| Formula | Symmetry | Functional | Remark | Result |
|---|---|---|---|---|
| AlPSeS₂ | C2/m, no. 12 | HSE06+D3(BJ) | doubtful | hole mass (harmonic mean over directions) 0.560 m_e |
| CdHg₃ZnS₅ | R3m, no. 160 | PET-OMat-S (machine-learned potential) | without LO-TO splitting | highest zone-center phonon 299 cm-1 |
| titanium orthosilicate | I4̄m2, no. 119 | DFT-HSE06 | - | formation energy -2.95 eV/atom |
| In2BiSbO8 | Immm | TASK | - | electron effective mass 0.21 m_e |